First-principles data

RuTe3V (space group R-3, no. 148) by HISS (remark: doubtful) -> atomic volume 24 Å^3/atom
Sn2Ta (space group I4/mcm, no. 140) by DFT-LDA -> density of states within about 0.4 eV of the Fermi energy 0.597 states/eV per atom
Cu6NbSe8Ta (space group I-4m2, no. 119) by HSE06 hybrid DFT -> theoretical largest Eg near the Fermi energy 2.365 eV, theoretical gap between the highest occupied and lowest unoccupied levels 2.365 eV
CsScTe2 (space group Cmcm, no. 63) by r2SCAN meta-GGA -> lattice parameter along the a axis 4.358 Å, cell length b 7.542 Å, lattice constant c 17.67 Å, volumetric mass density 4.953 g cm⁻³, average distance from each atom to its closest neighbor 3.179 Å, Cs–neighbour distance averaged over the 6 closest atoms 3.778 Å
Ag3Mg3Zn2 (space group Immm, no. 71) by HSE06 hybrid DFT -> theoretical bandgap 0.0 eV
Pb8S3Se6Sn2Te (space group Pm, no. 6) by DFT (PBEsol) -> volumetric mass density 7.783 g cm⁻³, average distance from each atom to its closest neighbor 2.990 Å, lattice parameter along the a axis 7.388 Å, cell length b 4.284 Å, lattice constant c 17.66 Å, conventional unit cell angle β 98.11 degrees
AuAlS2 (space group R-3m) by SCAN (remark: doubtful: it includes the strain energy of another functional's geometry) -> E_f -0.9 eV per atom
BaNiO3 (space group P6_3mc, no. 186), P on the Ni site, x_P = 25% by r2SCAN meta-GGA -> total spin magnetic moment of the cell 1 μB, largest on-site spin moment 0.829 μB